Simulation summary

According to DFT-r2SCAN, cubic ZrAl$_3$ has an unscreened Drude ħω_p of 6.80 eV, a position of the lowest plasmon resonance of 16.40 eV, a −ε′/ε″ (633 nm) of 0.00, an opaque-surface solar absorptance α$_{sol}$ of 37 %, a VLT (10 nm film) of 31 % and an average interband ε₂ between 800 and 2500 nm of 25. According to DFT-r2SCAN, La$_2$Pt$_4$In$_5$ [No. 69] has an unscreened Drude ħω_p of 3.62 eV, a minimum unscreened plasma energy over polarizations of 2.87 eV, a position of the lowest plasmon resonance of 12.41 eV, a −ε′/ε″ (633 nm) of 0.11, an opaque-surface solar absorptance α$_{sol}$ of 43 % and a VLT (10 nm film) of 31 %. According to DFT-r2SCAN, YHf$_2$Cu$_6$ [No. 191] has an unscreened Drude ħω_p of 4.58 eV, a minimum unscreened plasma energy over polarizations of 4.41 eV, a position of the lowest plasmon resonance of 13.75 eV, a −ε′/ε″ (633 nm) of 0.73, an opaque-surface solar absorptance α$_{sol}$ of 33 % and a VLT (10 nm film) of 30 %. At the r²SCAN+rVV10 level, Ta2RhSe6 [C2/m] shows an unscreened Drude ħω_p of 2.09 eV, a minimum unscreened plasma energy over polarizations of 0.69 eV, a position of the lowest plasmon resonance of 20.72 eV, an opaque-surface solar absorptance α$_{sol}$ of 64 %, a VLT (10 nm film) of 44 % and a bandwidth of hyperbolic dispersion of 0.14 eV. According to DFT-r2SCAN, YAu2Si2 [I4/mmm] has an unscreened Drude ħω_p of 4.99 eV, a minimum unscreened plasma energy over polarizations of 4.92 eV, a position of the lowest plasmon resonance of 15.47 eV, an opaque-surface solar absorptance α$_{sol}$ of 45 %, a VLT (10 nm film) of 24 % and a bandwidth of hyperbolic dispersion of 0.00 eV. According to DFT-r2SCAN, MgPdAgIn [No. 216] has an unscreened Drude ħω_p of 8.17 eV, a position of the lowest plasmon resonance of 2.24 eV, a spectral width of the transmission window above the plasmon of 0.00 eV, a −ε′/ε″ (633 nm) of 5.1, an opaque-surface solar absorptance α$_{sol}$ of 23 % and a VLT (10 nm film) of 69 %. According to r²SCAN+rVV10, RhBi$_3$ [No. 62] has an unscreened Drude ħω_p of 3.43 eV, a minimum unscreened plasma energy over polarizations of 2.80 eV, a position of the lowest plasmon resonance of 16.32 eV, an opaque-surface solar absorptance α$_{sol}$ of 41 %, a VLT (10 nm film) of 17 % and a bandwidth of hyperbolic dispersion of 0.00 eV. According to DFT-r2SCAN, PtAg$_6$ [No. 166] has an unscreened Drude ħω_p of 6.94 eV, a minimum unscreened plasma energy over polarizations of 6.87 eV, a −ε′/ε″ (633 nm) of 1.3, an opaque-surface solar absorptance α$_{sol}$ of 22 %, a VLT (10 nm film) of 39 % and a bandwidth of hyperbolic dispersion of 0.00 eV.